Task: estimate the transition-state theory on optB88-vdW//r2SCAN+rVV10 (no better than guessing on published processes) result for the initial uptake of isopropoxodimethylaluminium after the inhibitor (dimethylamino)trimethylsilane (100 Pa; a full layer wherever it stays) on clean copper (111) versus OH-terminated amorphous SiO2 (4.1 OH/nm²) (p_precursor = 10 Pa) (remark: r2SCAN+rVV10 missed its lab check on sticking probabilities; first steps on ideal surfaces, not a film's selectivity; one patch of a glass that a learned potential made; the reference surface relaxed to a lower form; the slab has a lower form; this approach missed its lab check on selectivity; uptake on Cu(111) may be too high; uptake on SiO2 is rough).
Answer: log10 of the Cu(111)/SiO2 uptake rate ratio at 150 °C 8.8 and log10 of the Cu(111)/SiO2 uptake rate ratio at 250 °C 8.3